## Ta2Si (ditantalum silicide) (space group #140), Cd_Si center, 1 of 8 replaced
BLYP results
density of states within about 0.4 eV of the Fermi level: 0.625 states/eV per atom

## FeZn (space group #123), (110) face, 5.4-Å-thick slab
HSE06 results
remark: doubtful: the cells may be in different spin or electronic states, so their differences needn't come from the stated change
magnetic moment: 1.47 μB/atom

## Sc2Pd2Pb (space group #127), neutral N_i center, 30-atom simulation cell
HSE06 results
density of states within about 0.4 eV of the Fermi level: 0.410 states/eV per atom

## Ba2Au2Sn (space group #71)
PBEsol results
theoretical band gap: 0.00 eV

## CuAl2-type dichromium boride, S_B center, 1 of 8 replaced
r²SCAN results
lattice constant a: 5.146 Å
lattice constant c: 4.284 Å
mean distance from the doped site to its 10 nearest neighbours: 2.257 Å
change in volume per atom: 2.410 %

## TiTa8 (space group #139), (100) face, 9.8-Å-thick slab
HSE06 results
theoretical band gap: 0.00 eV

## HfZrGe2 (space group Pmc21)
PBEsol results
bulk modulus: 138 GPa

## AlGaSe3 (space group #9)
PET-MAD-S 1.6 (machine-learned potential) results
bulk modulus: 29 GPa

## Y2Rh2Au (space group #127), (101) face, 10.1-Å-thick slab
PBEsol results
density of states within about 0.2 eV of the Fermi level: 0.513 states/eV per atom

## ScSbSe3 (space group #160), 2D slab, 1 layer thick
rVV10 results
formation energy: -0.87 eV/atom

## CaZrNb2O8 (space group #119)
r²SCAN results
electron effective mass: 0.85 m_e

## KIrTeSe (space group #12)
HLE17 results
hole mass (harmonic mean over directions): 1.262 m_e

## WRhPt (space group #44), (100) face, 6.8-Å-thick slab
HSE06 results
density of states within about 0.2 eV of the Fermi level: 0.711 states/eV per atom

## Sn2Te5 (space group #12)
LDA results
remark: doubtful
electron effective mass: 0.16 m_e

## Fe2IrRh3Pt3 (space group #8)
PBEsol results
remark: not the ground state
density: 16.14 g/cm³
mean distance to the nearest neighbour: 2.638 Å
lattice constant a: 8.440 Å
lattice constant b: 3.821 Å
lattice constant c: 8.036 Å
β of the conventional cell: 108.0 °

## Ni5Si (space group #65), (010) face, 20.4-Å-thick slab
AM05 results
remark: doubtful: it includes the strain energy of another functional's geometry
surface energy: 2.86 J/m2

## AgAlTe2 (silver aluminum telluride) (space group #31)
SevenNet-0 (machine-learned potential) results
bulk modulus: 38 GPa

## BiIn2Sb3Te9 (space group #1), neutral F_i center, vs. pure elements, 30 atoms/cell
PET-MAD-S 1.6 (machine-learned potential) results
remark: doubtful: it includes the strain energy of another functional's geometry
formation energy: -2.44 eV

## HfNi9Si2 (space group #123), neutral V_Hf center, 48-atom simulation cell
r²SCAN results
density of states within about 0.4 eV of the Fermi level: 0.760 states/eV per atom

## YAlCO (space group P63mc), Si substituting for C, 1 in 8
r²SCAN results
lattice constant a: 3.513 Å
lattice constant c: 10.38 Å
mean distance from the doped site to its 3 nearest neighbours: 2.362 Å
change in volume per atom: 3.588 %

## Sc4FeAl3 (space group #123)
PBEsol results
density of states within about 0.2 eV of the Fermi level: 0.364 states/eV per atom
shear modulus (Hill average): 53.52 GPa
Young's modulus (Hill average): 134.4 GPa
elastic constant C11: 153.8 GPa
elastic constant C12: 57.02 GPa
elastic constant C13: 76.53 GPa

## V2WSi2 (space group P4/mbm), (100) surface, 19.3 Å film
PBEsol results
surface energy: 2.62 J/m2

## NiAl2O4 (nickel aluminate) (space group #141), Be_Ni center, 1 of 4 replaced
BEEF-vdW results
density of states within about 0.4 eV of the Fermi level: 0.320 states/eV per atom
spin polarisation near the Fermi level: -99.99 %
net spin moment of the cell: 6 μB
largest spin moment on one atom: 1.602 μB

## NbW4S10 (space group #8), neutral V_S center (site 6 of 10), vs. pure elements, 30 atoms/cell
r2SCAN+D3(BJ)+SOC results
remark: doubtful: it includes the strain energy of another functional's geometry
formation energy: 3.41 eV

## In8P5As3 (space group #156), neutral In_i center, vs. pure elements, 48 atoms/cell
r2SCAN+D3(BJ) results
remark: doubtful: it includes the strain energy of another functional's geometry
formation energy: 2.52 eV

## Sc4Rh2PtGa (space group #166), Zn_Ga center, 1 of 4 replaced
PET-MAD-S 1.6 (machine-learned potential) results
substitution energy: 0.40 eV

## CaLaTi2O6 (space group #155)
PBEsol results
lattice constant a: 5.491 Å
lattice constant c: 13.29 Å

## In3NPAs (space group #8), neutral As_i center, 36-atom simulation cell
PBEsol results
remark: doubtful: the moment doesn't fit the electron count, so bands are partly filled on this k-mesh
theoretical gap between filled and empty levels: 0.000 eV

## ZrV2Te6 (space group #12)
r2SCAN+D3(BJ) results
volume: 27.3 Å³/atom

## ZrRuSi (space group #9), neutral Ru_Zr center (11-fold site), vs. pure elements, 36 atoms/cell
r2SCAN+SOC results
formation energy: 2.22 eV

## Zr3CuAl3Si2 (space group P31m), neutral Zr-on-Cu antisite, 54-atom cell
r²SCAN results
density of states within about 0.4 eV of the Fermi level: 0.474 states/eV per atom

## InGa4AlAs6 (space group #6)
HISS results
theoretical widest gap near the Fermi level: 1.576 eV
theoretical gap between filled and empty levels: 1.576 eV